{"compound": "ordered Ba₂AsCl₀.₅Br₀.₅", "space_group": "No. 10", "method": "PBEsol", "remark": "doubtful", "hole conductivity effective mass (directional harmonic mean) [m_e]": 1.103}